{"formula": "TiSn3S7Se", "sg": "R3m", "case": "neutral Sn vacancy, 24-atom cell, from the pure elements", "xc": "HSE06 hybrid DFT", "remark": "doubtful: it includes the strain energy of another functional's geometry", "ΔE_f [eV]": 1.94}
{"formula": "HfNiSi", "sg": "R-3m", "case": "neutral Hf-on-Ni antisite (7-fold site), 36-atom cell, from the pure elements", "xc": "DFT (PBEsol)", "ΔE_f [eV]": 5.26}
{"formula": "Sc3Co2In4", "sg": "P-6", "case": "neutral Co vacancy (9-fold site), 27-atom cell, from the pure elements", "xc": "r²SCAN+rVV10", "remark": "doubtful: it includes the strain energy of another functional's geometry", "ΔE_f [eV]": 1.16}
{"formula": "Ba4NiSbO8", "sg": "Cmmm", "case": "neutral Ba interstitial, 28-atom cell, from the pure elements", "xc": "r2SCAN meta-GGA", "remark": "doubtful", "ΔE_f [eV]": 1.19}